Calculated properties

LT-TiPtGe / r2SCAN / mean Bader charge on titanium atoms: 1.58 e / mean Bader charge on platinum atoms: -1.64 e / mean Bader charge on germanium atoms: 0.06 e